Computed values

* clean Ir(111) compared with amorphous SiO$_2$ with an OH density of 4.1 nm⁻², initial uptake of MoCl5 with no inhibitor, precursor gas at 10 Pa: transition-state theory on r2SCAN+rVV10 (no better than guessing on published processes) (remark: this method missed its lab check on sticking probabilities; first steps on ideal surfaces, not a film's selectivity; one patch of a glass that a learned potential made; the slab has a lower form; this approach missed its lab check on selectivity; uptake on Ir(111) may be too high; uptake on SiO2 may be too low) log10 of the uptake rate on Ir(111) over that on SiO2 (250 °C) 1.0, log10 of the uptake rate on Ir(111) over that on SiO2 (400 °C) 1.8, log10 of the uptake rate on Ir(111) over that on SiO2 (550 °C) 2.2